First-principles data

compound  symmetry  theory  result
CaTi₅O₁₁  Pnma  r2SCAN  ∂Eg/∂p 0.2 meV/GPa; calculated band gap volume deformation potential -0.04 eV; calculated aV (lowest direct gap) -2.22 eV; bulk modulus under hydrostatic loading 178 GPa
Ba3CoRu2O9  P-3m1  r2SCAN+U  ∂Eg/∂p -4.0 meV/GPa; calculated band gap volume deformation potential 0.60 eV; calculated aV (lowest direct gap) 0.60 eV; d ln μ/d ln V of the magnetic moment μ 0.24; bulk modulus under hydrostatic loading 149 GPa
Ba₂Y₂O₅  P4/mmm  r2SCAN  ∂Eg/∂p 23.0 meV/GPa; calculated band gap volume deformation potential -2.17 eV; calculated aV (lowest direct gap) -2.17 eV; bulk modulus under hydrostatic loading 94.4 GPa
C10H8Ag3ClN2O4S2  C2/c  r2SCAN+rVV10  ∂Eg/∂p -73.3 meV/GPa; calculated band gap volume deformation potential 1.51 eV; calculated aV (lowest direct gap) 1.48 eV; bulk modulus under hydrostatic loading 20.6 GPa
LaBN₂  P1̄  r2SCAN  ∂Eg/∂p -12.6 meV/GPa; calculated band gap volume deformation potential 1.50 eV; calculated aV (lowest direct gap) -1.27 eV; bulk modulus under hydrostatic loading 119 GPa
Pb4O2(SO4)(OH)2  P-1  r2SCAN+rVV10  ∂Eg/∂p -28.3 meV/GPa; calculated band gap volume deformation potential 0.90 eV; calculated aV (lowest direct gap) 0.31 eV; bulk modulus under hydrostatic loading 31.9 GPa
wolframite-type manganese molybdate  P2/c  r2SCAN+U  ∂Eg/∂p -35.7 meV/GPa; calculated band gap volume deformation potential 4.54 eV; calculated aV (lowest direct gap) 5.18 eV; d ln μ/d ln V of the magnetic moment μ 0.11; bulk modulus under hydrostatic loading 127 GPa
Rb₂TeSe₂  Cmc2₁  r2SCAN+rVV10  ∂Eg/∂p -9.7 meV/GPa; calculated band gap volume deformation potential 0.18 eV; calculated aV (lowest direct gap) -0.47 eV; bulk modulus under hydrostatic loading 18.3 GPa